## Fm-3m RbBr(100) on Fm-3m BaTe(100), fit 2
r2SCAN+rVV10 results
ideal work of separation (W_sep): 0.213 J/m^2
shortest interatomic distance across the interface: 3.70 Å
interface dipole potential step ΔV: -0.460 eV

## cubic AgCl (110)/tetragonal PbTiO3 (100) interface
r2SCAN+rVV10 results
ideal work of separation (W_sep): 0.916 J/m^2
shortest interatomic distance across the interface: 2.45 Å
interface dipole potential step ΔV: 0.619 eV

## orthorhombic SrSnO3 (010)/triclinic Nb2Se9 (001) interface
r2SCAN+rVV10 results
ideal work of separation (W_sep): 0.334 J/m^2
shortest interatomic distance across the interface: 3.26 Å
interface dipole potential step ΔV: -1.14 eV

## rock-salt MgO (100)/trigonal La2O2S (0001) interface
r2SCAN+rVV10 results
ideal work of separation (W_sep): 0.616 J/m^2
shortest interatomic distance across the interface: 2.20 Å
interface dipole potential step ΔV: 0.0806 eV